## substitutional Mo on the Ni site at the Σ3 (112)[1-10] symmetric tilt grain boundary of CsCl-type NiAl, solute on the Ni site 1.3 Å away from the interface plane, boundary area of 0.80 nm² per solute atom
r2SCAN meta-GGA results
remark: not checked against measurements
segregation energy from a substitutional site in bulk NiAl (negative if bound): -0.09 eV

## Ti-for-Al substitution at the NiAl(110)‖w-AlN(000-1) (N-terminated) coincidence interface, Γ = 1/0.93 atoms/nm², 8:11 interface supercell, twisted by 12.4°, AlN lattice strained 3.7% and -2.7%
r2SCAN meta-GGA results
remark: not checked against measurements; an idealized interface, with no sites tried inside the AlN
segregation energy from a substitutional site in bulk NiAl (negative if bound) (most stable site): -0.84 eV